When vacancy-compensated Cd-doped Pca2₁ ZrO2, Cd on 3.12% of cation sites and vacancies on 1.56% of O sites (zero stress, one Zr31CdO63 special quasirandom structure (SQS)) is calculated with PBEsol (remark: not checked against measurements), the average ion-clamped dielectric constant ε∞ is 5.49. We ran LDA on the tetragonal (P42/nmc) phase of Hf0.5Zr0.5O2 doped with Ga on 12.5% of cation sites, with 3.12% of the O sites vacant for charge compensation (coherent with the (111) plane of the polar phase at +2% biaxial strain, in its own most stable orientation, one SQS supercell (Hf14Zr14Ga4O62)) (remark: not checked against measurements; the tetragonal cell is distorted, and is tetragonal only on average) and found that its average ion-clamped dielectric constant ε∞ is 5.16. When vacancy-compensated Sc-doped Pca2₁ Hf0.25Zr0.75O2, Sc on 6.25% of cation sites and vacancies on 1.56% of O sites (zero stress, one Zr23Hf7Sc2O63 special quasirandom structure (SQS)) is calculated with r2SCAN (remark: not checked against measurements), the average ion-clamped dielectric constant ε∞ is 4.91. When the tetragonal (P42/nmc) phase of ZrO2 doped with Ba on 3.12% of cation sites, with 1.56% of the O sites vacant for charge compensation (coherent with the (001) plane of the polar phase at -3% biaxial strain, in its own most stable orientation, one SQS supercell (Zr31BaO63)) is calculated with PBEsol (remark: not checked against measurements), the average ion-clamped dielectric constant ε∞ is 5.53. When HfO2, tetragonal, S.G. P42/nmc, 12.5% of cation sites occupied by Ce (coherent with the (111) plane of the polar phase at -2% biaxial strain, in its own most stable orientation, one SQS supercell (Hf28Ce4O64)) is calculated with r2SCAN+rVV10 (remark: not checked against measurements; the tetragonal cell is distorted, and is tetragonal only on average), the average ion-clamped dielectric constant ε∞ is 4.96. When Pca2₁ HfO2 with 12.5% Sn on the cation sites (zero stress, one Hf28Sn4O64 special quasirandom structure (SQS)) is calculated with LDA (remark: not checked against measurements), the average ion-clamped dielectric constant ε∞ is 5.15. We ran PBEsol on cation-anion co-doped m-HfO2 (P21/c), Y on 12.5% of cation sites, F on 6.25% of anion sites (zero stress, one Hf28Y4O60F4 special quasirandom structure (SQS)) (remark: not checked against measurements) and found that its average ion-clamped dielectric constant ε∞ is 4.71. When the tetragonal (P42/nmc) phase of Hf0.5Zr0.5O2 doped with Y on 6.25% of cation sites, with 1.56% of the O sites vacant for charge compensation (coherent with the (001) plane of the polar phase at -3% biaxial strain, in its own most stable orientation, one SQS supercell (Hf15Zr15Y2O63)) is calculated with LDA (remark: not checked against measurements), the average ion-clamped dielectric constant ε∞ is 5.34. We ran r2SCAN on the tetragonal (P42/nmc) phase of HfO2 doped with Lu on 18.8% of cation sites, with 4.69% of the O sites vacant for charge compensation (zero stress, one Hf26Lu6O61 special quasirandom structure (SQS)) (remark: not checked against measurements; the tetragonal cell is distorted, and is tetragonal only on average; nearer to cubic than to tetragonal) and found that its average ion-clamped dielectric constant ε∞ is 4.58. When polar orthorhombic (Pca21) HfO2 with Cr on 12.5% of the cation sites and compensating vacancies on 3.12% of the O sites (stress-free, one quasi-random Hf28Cr4O62 cell) is calculated with r2SCAN (remark: not checked against measurements), the average ion-clamped dielectric constant ε∞ is 4.80. When polar orthorhombic (Pca21) Hf0.5Zr0.5O2 with C on 6.25% of the cation sites (stress-free, one quasi-random Hf15Zr15C2O64 cell) is calculated with HSE06 (remark: not checked against measurements), the average ion-clamped dielectric constant ε∞ is 4.41. We ran PBEsol on monoclinic (P21/c) ZrO2 with Gd on 6.25% of the cation sites, Si on 3.12% of the cation sites and compensating vacancies on 1.56% of the O sites (stress-free, one quasi-random Zr29Gd2SiO63 cell) (remark: not checked against measurements) and found that its average ion-clamped dielectric constant ε∞ is 5.14. We ran LDA on the tetragonal (P42/nmc) phase of HfO2 doped with Nd on 18.8% of cation sites, with 4.69% of the O sites vacant for charge compensation (zero stress, one Hf26Nd6O61 special quasirandom structure (SQS)) (remark: not checked against measurements; the tetragonal cell is distorted, and is tetragonal only on average; nearer to cubic than to tetragonal) and found that its average ion-clamped dielectric constant ε∞ is 5.06. When monoclinic (P21/c) HfO2 with Y on 6.25% of the cation sites and Ta on 6.25% of the cation sites (stress-free, one quasi-random Hf28Y2Ta2O64 cell) is calculated with HSE06 (remark: not checked against measurements), the average ion-clamped dielectric constant ε∞ is 4.29. We ran r2SCAN+rVV10 on tetragonal (P42/nmc) ZrO2 with Ce on 12.5% of the cation sites, with the dopants filling adjacent cation planes in turn, normal to the polar phase's c axis (stress-free, Zr28Ce4O64 cell) (remark: not checked against measurements) and found that its average ion-clamped dielectric constant ε∞ is 5.35. When vacancy-compensated Pb-doped Pca2₁ Hf0.5Zr0.5O2, Pb on 6.25% of cation sites and vacancies on 3.12% of O sites (zero stress, one Hf15Zr15Pb2O62 special quasirandom structure (SQS)) is calculated with r2SCAN (remark: not checked against measurements), the average ion-clamped dielectric constant ε∞ is 4.98. When vacancy-compensated Mg-doped Pca2₁ HfO2, Mg on 3.12% of cation sites and vacancies on 1.56% of O sites (zero stress, one Hf31MgO63 special quasirandom structure (SQS)) is calculated with LDA (remark: not checked against measurements), the average ion-clamped dielectric constant ε∞ is 5.08. When HfO2, tetragonal, S.G. P42/nmc, cation sites 6.25% Al and 6.25% Ta (coherent with the (001) plane of the polar phase at -2% biaxial strain, in its own most stable orientation, one SQS supercell (Hf28Al2Ta2O64)) is calculated with r2SCAN+rVV10 (remark: not checked against measurements; the tetragonal cell is distorted, and is tetragonal only on average), the average ion-clamped dielectric constant ε∞ is 4.66. When P42/nmc Hf0.5Zr0.5O2 containing 1.56% uncompensated V_O per O site (coherent with the (111) plane of the polar phase at +2% biaxial strain, in its own most stable orientation, one SQS supercell (Hf16Zr16O63)) is calculated with LDA (remark: not checked against measurements; the tetragonal cell is distorted, and is tetragonal only on average), the average ion-clamped dielectric constant ε∞ is 5.55. We ran r2SCAN+rVV10 on P42/nmc-phase Hf0.5Zr0.5O2 with 3.12% Gd and 3.12% Ga cation substitution, compensated by vacancies on 1.56% of the O sites (zero stress, one Hf15Zr15GdGaO63 special quasirandom structure (SQS)) (remark: not checked against measurements; the tetragonal cell is distorted, and is tetragonal only on average) and found that its average ion-clamped dielectric constant ε∞ is 4.85. When the tetragonal (P42/nmc) phase of Hf0.5Zr0.5O2 doped with Nd on 12.5% of cation sites, with 3.12% of the O sites vacant for charge compensation (zero stress, one Hf14Zr14Nd4O62 special quasirandom structure (SQS)) is calculated with r2SCAN+rVV10 (remark: not checked against measurements; the tetragonal cell is distorted, and is tetragonal only on average), the average ion-clamped dielectric constant ε∞ is 4.85. When vacancy-compensated Mg-doped Pca2₁ Hf0.5Zr0.5O2, Mg on 9.38% of cation sites and vacancies on 4.69% of O sites (zero stress, one Zr15Hf14Mg3O61 special quasirandom structure (SQS)) is calculated with PBEsol (remark: not checked against measurements), the average ion-clamped dielectric constant ε∞ is 5.10. When Pca2₁ HfO2 with 25% Ti on the cation sites (zero stress, one Hf24Ti8O64 special quasirandom structure (SQS)) is calculated with r2SCAN+rVV10 (remark: not checked against measurements), the average ion-clamped dielectric constant ε∞ is 5.29. When tetragonal (P42/nmc) HfO2 with Y on 18.8% of the cation sites and compensating vacancies on 4.69% of the O sites (stress-free, one quasi-random Hf26Y6O61 cell) is calculated with LDA (remark: not checked against measurements; the tetragonal cell is distorted, and is tetragonal only on average; nearer to cubic than to tetragonal), the average ion-clamped dielectric constant ε∞ is 4.99.